Simulation summary

* MgBeSi2As4 (I-4): r2SCANh electronic part of the relative permittivity (εel) 8.87, frequency of the lowest Γ-point optical mode 101 cm⁻¹, maximum zone-center phonon frequency with LO-TO splitting 488 cm⁻¹